First-principles data

With r2SCAN on HSE06 geometries, we obtain for a Zr-for-Y substitution in C-type Y2O3 (charge 0, spin 1/2, on the Y site with 6 O at a mean 2.28 Å, about C3 symmetry, nucleus: Y with 6 O at 2.25 to 2.32 Å, 3.5 Å from the atom with the most spin, mean of 3 alike) (remark: hardly checked against measurements for such a metal; the isotropic part lacks core polarization) a ⁸⁹Y isotropic hyperfine coupling constant of -3.38 MHz and a ⁸⁹Y uniaxial hyperfine constant (A∥ − a_iso)/2 of -0.09 MHz.